Task: estimate the LAK on r²SCAN geometries result for an O atom (bonded to 3 Ga; 3.73 Å from the defect) at interstitial H (charge -1; as H on metal; nearest metals Ga at 1.6 Å, Ga at 2.3 Å, Ga at 2.6 Å, Ga at 3.0 Å and Ga at 3.2 Å) in amorphous Ga-Zn mixed oxide with a molar Ga-to-Zn ratio of 5:1 (remark: such values missed their lab check; a learned potential made the glass; usually not the lowest form at this charge).
Answer: ¹⁷O QCC (C_Q) 3.81 MHz

Q: What does LAK on r²SCAN geometries give for an O atom (bonded to 2 In and 2 Zn; 3.38 Å from the defect) at an O vacancy (charge +2; the missing O was bonded to 4 Zn; nearest metals Zn at 2.0 Å, Zn at 2.1 Å, Zn at 2.3 Å, Zn at 2.5 Å and Zn at 3.5 Å) in amorphous In-Zn oxide (In:Zn = 1:2) (remark: such values missed their lab check; a learned potential made the glass; includes a lasting rearrangement of the glass)?
A: The ¹⁷O QCC (C_Q) is -1.90 MHz.

Q: What does DFT (r2SCAN) give for an O atom (bonded to 2 In, 1 Ga and 1 Zn; to 1 In, 1 Ga and 1 Zn without the defect; 3.79 Å from the defect) at an O vacancy holding one H (charge +1; as H on metal; the missing O was bonded to 1 In, 1 Ga and 1 Zn; nearest metals Zn at 1.9 Å, In at 2.2 Å, In at 3.0 Å, Zn at 3.1 Å and Zn at 3.1 Å) in amorphous In-Ga-Zn-O (In:Ga:Zn = 2:1:3) (remark: such values missed their lab check; a learned potential made the glass; includes a lasting rearrangement of the glass)?
A: The ¹⁷O QCC (C_Q) is 3.36 MHz and the EFG tensor asymmetry is 0.39.

Task: estimate the LAK on r²SCAN geometries result for an O atom (bonded to 1 In, 1 Ga and 1 Zn; 2.80 Å from the defect) at interstitial H (charge -1; as H on metal; nearest metals In at 1.9 Å, In at 2.1 Å, Ga at 2.8 Å, In at 3.0 Å and Ga at 3.0 Å) in amorphous In-Ga-Zn-O (In:Ga:Zn = 1:4:1) (remark: such values missed their lab check; a learned potential made the glass; usually not the lowest form at this charge).
Answer: ¹⁷O QCC (C_Q) 4.51 MHz